DFT results

A palladium substitutional in diamond (C) was studied in HSE06, where its Pd–C nearest-neighbour bond length for charge +2 equals 1.83 Å, its Pd off-site displacement, q = +2 equals 0.03 Å, its Pd–C nearest-neighbour bond length for charge +1 equals 1.84 Å, its Pd off-site displacement, q = +1 equals 0.11 Å, its Pd–C nearest-neighbour bond length for charge 0 equals 1.81 Å and its Pd off-site displacement, q = 0 equals 0.25 Å.